We ran LDA on Li2O in Fm-3m (remark: doubtful: it includes the strain energy of another functional's geometry) and found that its E_f is -2.0 eV/atom. Experimentally, Li2O (Fm-3m) has a formation enthalpy of -599 kJ/mol (298 K).

When GdInO3 in P63cm is calculated with HSE06 (remark: doubtful: it includes the strain energy of another functional's geometry), the E_f is -2.7 eV/atom.

We ran HSE06 on tetragonal BeCd2HgTe4 in I-42m, #121 and found that its E_f is -0.5 eV/atom.

When tetragonal Sc4CSn2 in I4/mmm, #139 is calculated with r2SCAN+D3(BJ)-ATM, the E_f is -0.9 eV/atom.

When RbSnSe2S in P-1 is calculated with r2SCAN, the E_f is -0.8 eV/atom.

We ran rVV10 on monoclinic ZrReSe4 in C2/m, #12 and found that its E_f is -0.7 eV/atom.

We ran mBEEF on monoclinic Hf2Ti2Ni4Si3Ge in Cm, #8 (remark: doubtful: it includes the strain energy of another functional's geometry) and found that its E_f is -0.8 eV/atom.

When orthorhombic Sc6Cu5Zn in Cmmm, #65 is calculated with r2SCAN+D3(BJ) (remark: doubtful: it includes the strain energy of another functional's geometry), the E_f is -0.3 eV/atom.